- N3 Sc1 W1 in Pm: rev-vdW-DF2 V/N 13.6 Å^3/atom
- BaSrNi2Si2 in P4mm: r²SCAN minimum optical phonon frequency ω_min at the Γ point (imaginary modes negative) 68.56 cm-1
- GeSi3 in Pmmn: HSE06 computed E_g (direct) 1.243 eV
- Mg1 Y1 Zn1 in P6̄2m: LDA V/N 22.1 Å^3/atom